Calculated properties

According to DFT (PBEsol), MgIn2TiO6 in P4/mmm has an electronic DOS in a window of about ±0.2 eV centered on the Fermi energy of 0.232 states/eV per atom.
At the DFT (PBE) level, W2MoC3 in P-6m2 (uniaxial strain ε = +2% along [11-20]) shows an electronic DOS in a window of about ±0.2 eV centered on the Fermi energy of 0.182 states/eV per atom, a total energy per atom referenced to zero strain of 7.041 meV per atom and a tension-positive uniaxial stress of 11.13 GPa.